DFT results

Ag-Al compound Ag₇Al₃ in Amm2, (1 0 2) surface / r²SCAN / E_surf 1.01 J/m²
cesium lithium zinc oxide (CsLiZnO₂) in I4̄m2 / r²SCAN+rVV10 / density 5.27 g/cc / energy relative to the most stable decomposition products -31 meV/atom / E_coh 3.67 eV atom⁻¹
In₈As₇P in F4̄3m / DD-r²SCANH with spin-orbit coupling / theoretical bandgap energy 0.46 eV
tantalum vanadium oxide (Ta₉VO₂₅) in I4̄ / an optimally tuned hybrid (PBE-based, with a spin-orbit correction) / theoretical E_g,dir − E_g,fund (OT hybrid functional) 0.10 eV
Ca₄YO(BO₃)₃ in Cm / r²SCAN / lattice thermal conductivity along the a axis at 300 K from the Boltzmann transport equation with r2SCAN 1.68 W/mK / κ_L along b at 300 K (r2SCAN, phonon BTE) 1.59 W/mK / r2SCAN BTE lattice thermal conductivity along c at 300 K 2.22 W/mK / MFP below which phonons contribute 50% of κ_lat at 300 K (r²SCAN, BTE) 4.8 nm / lattice contribution to the thermal conductivity at 300 K (directional average, single isotope per element, r2SCAN + BTE) 1.87 W/mK / 4ph scattering rate Γ_4ph normalised by the total rate for heat-carrying modes at 300 K (BTE with r2SCAN force constants) 31.0 %; vs experiment: thermal conductivity 2.6 W/(m K) (single crystal, along X, 293 K, along dielectric axis X), thermal conductivity 3.01 W/(m K) (single crystal, along Z, 293 K, along dielectric axis Z)
copper magnesium oxide (CuMg₃O₄) in I4/mcm / r²SCAN / formation energy -2.40 eV atom⁻¹
InGaSeS₂ in Cmc2₁ / r²SCAN+rVV10 / formation energy -0.77 eV atom⁻¹
Zn₃Te₂Se in Imm2 / r²SCAN+rVV10 / bulk modulus B_0 57 GPa